DFT results

Task: estimate the r2SCAN result for HfSnO₄ in Pmmm.
Answer: E_form -2.9 eV per atom

Task: estimate the r2SCAN result for Mg₃Cu₂Tl in P4/mmm.
Answer: E_form 0.0 eV per atom

Q: What does MS2 give for ordered Mg₀.₅Hg₀.₅Se in P2₁/m (remark: doubtful: it includes the strain energy of another functional's geometry)?
A: The E_form is -0.7 eV per atom.

Q: What does rVV10 give for NbW₃O₈ in R3m?
A: The E_form is -2.1 eV per atom.

Task: estimate the HSE06 result for Nb₂Ta₂GeSi in P4mm.
Answer: E_form -0.5 eV per atom

Task: estimate the r2SCAN result for NaAg₂BiCl₆ in R3.
Answer: E_form -1.1 eV per atom

Q: What does MACE-MPA-0+D3(BJ) (machine-learned potential) give for Ca2ScBiO6 in R-3?
A: The E_form is -2.7 eV per atom.

Q: What does PBEsol give for La₂Al₃Si in Pmm2?
A: The E_form is -0.6 eV per atom.

Q: What does HSE06 give for LaYMn₂Os₂P₄ in C222?
A: The E_form is -0.6 eV per atom.

Task: estimate the LDA result for RbLaSnBr₆ in P312 (remark: doubtful: it includes the strain energy of another functional's geometry).
Answer: E_form -1.8 eV per atom

Q: What does PBEsol give for CdAg2ZrS4 in I-4?
A: The E_form is -0.7 eV per atom.

Task: estimate the RPA@r2SCAN result for IrB in Cmcm (remark: doubtful: it includes the strain energy of another functional's geometry).
Answer: E_form -0.2 eV per atom

Task: estimate the PBEsol result for TiW₂ in Fd3̄m.
Answer: E_form 0.0 eV per atom

Q: What does PET-MAD-S 1.6 (machine-learned potential) give for Sn2TiTe6 in C2/m (remark: doubtful: it includes the strain energy of another functional's geometry)?
A: The E_form is -0.3 eV per atom.

Task: estimate the LDA result for SrAlF6 in Fm-3m.
Answer: E_form -3.5 eV per atom

Q: What does vdW-DF-cx give for MgAg2SiSe4 in I-42m?
A: The E_form is -0.4 eV per atom.

Task: estimate the vdW-DF3-opt1 result for PtTlF₆ in C2/m (remark: doubtful: it includes the strain energy of another functional's geometry).
Answer: E_form -1.6 eV per atom

Q: What does PBEsol give for TiCu4ZnAl2 in P4/mmm?
A: The E_form is -0.2 eV per atom.

Task: estimate the r2SCAN result for YTi₂Ru₃ in P4/mmm.
Answer: E_form -0.6 eV per atom

Q: What does r2SCAN+SOC give for Sc₂ZrAgCu₂Al₃ in Amm2?
A: The E_form is -0.4 eV per atom.

Q: What does PET-OMat-S (machine-learned potential) give for Ga₂AlN₃ in Cmc2₁?
A: The E_form is -0.8 eV per atom.

Q: What does PBEsol give for LiCdPO₄ in I4̄?
A: The E_form is -2.1 eV per atom.

Q: What does PET-MAD-S 1.6 (machine-learned potential) give for InHgF3 in Pm-3m?
A: The E_form is -1.6 eV per atom.

Q: What does r2SCAN+D3(BJ)-ATM give for LuScNb₂O₈ in Cm?
A: The E_form is -3.3 eV per atom.